## amorphous HfO$_2$ surface with OH at an areal density of 6.7 nm⁻², C atom (bonded to H and 2 N) of intact adsorbed imidazole, coverage 0.84 per nm²
PBEsol ΔSCF on r2SCAN+rVV10 geometries results
remark: its lab check passed, but had no case like this; one small patch, and a learned potential made the glass
carbon 1s ionisation energy referred to the adsorbate-free surface's vacuum level after calibration against a single measured line: 291.10 eV

## NH$_2$ adsorbed on the Mo(321) surface
rev-vdW-DF2 results
q$_{Bader}$(ads): -0.51 e
ΔΦ upon adsorption (1 adsorbate per 1.11 nm²): -0.33 eV
largest harmonic frequency of the adsorbed species: 3423 cm^-1